Compound & Case & Method & Remark & Result \\
\hline
As on S's site in free-standing monolayer 1T-HfS2 & - & rev-vdW-DF2 & a further charge may be stable & most stable charge with Fermi level in mid gap -1 e \\
dissociation of BH$_2$OC(CF$_3$)(CHC(CF$_3$)(O))* into hfac* and BH$_2$* on the Rh(211) surface & hfac: hexafluoroacetylacetonate & r2SCAN+rVV10//rev-vdW-DF2 & not checked against measurements; the slab's lower magnetic state isn't used & reaction energy (each species adsorbed separately) 0.07 eV \\
H$_2$Se/NiSi(010), clean surface, Pnma setting (b shortest) & coverage 0.89 per nm², reacted: split into Se (on Ni and Si) and 2 × H (on Si), 2 Se-H bonds opened & RPBE & not checked against measurements; the thin slab distorts; the surface is metastable, as it has a lower form; other products may be lower & reactive adsorption energy from the gas (negative if exothermic) -2.29 eV \\
GaF$_3$(01$\bar{1}$2), fivefold site & reaction Ga(CH3)* + F* + Al(CH3)3(g) → Ga(CH3)2* + AlF(CH3)2(g) at a top Ga atom (originally bonded to 5 F), periodic surface cell, 2.01 nm² in area & r2SCAN+rVV10 & not checked against measurements; a state may be metastable & reaction energy of the ligand's uptake -0.22 eV \\
bare Ru(0001) & reaction Ru(tmm)(CO)3 → Ru(tmm)(CO)2* + CO* (Ru(tmm)(CO)3 = tricarbonyl(trimethylenemethane)ruthenium) at a full inhibitor layer of thiophene (bound by thiophene → C4H4S*; 2.5 per nm²), 1.57 nm² cell & r2SCAN+rVV10 & an unconfirmed saddle & Bader charge of the reacting C atom at the transition state 0.59 e \\
pristine (001) facet of C54-type TiSi$_2$ & surface Ti atom (bonded to 7 Si, and to F and 2 C of the adsorbate; 0.2 Å above the adsorbate-free surface's top heavy atom) beside reacted hexafluorobutadiene (split into C4F3 (on Si and Ti) and 3 × F (on Ti)), adsorbed at an areal density of 0.64/nm² & r2SCAN on r2SCAN+rVV10 geometries & the thin slab distorts; the surface is metastable, as it has a lower form; other products may be lower & Bader charge of Ti (ground state) 1.54 e; Bader charge of Ti (with the core hole, counting its charge) 1.14 e \\
adsorbate-free Al (111) facet & N atom (bonded to 2 C and Hf; one of 2 alike) of intact adsorbed Hf(NMe2)4, adsorbed at an areal density of 0.91/nm² & RPBE ΔSCF on r2SCAN+rVV10 geometries & its lab check passed, but had no case like this; the hole is probably overscreened in this small cell; a charge-transfer final state, so the main line may lie higher & core-level N 1s binding energy (from the Fermi level, calibrated to one measured line) 398.60 eV \\
amorphous InGaZnO$_4$ cooled from the melt at 270 K/ps & O atom (bonded to 2 In and 1 Ga at 1.88 to 2.24 Å), quenched structure 1, no defects & r2SCAN & such values missed their lab check; a learned potential made the glass; the sign means little, as η is near 1 & quadrupole coupling C_Q of ¹⁷O -2.82 MHz; field-gradient asymmetry η 0.98 \\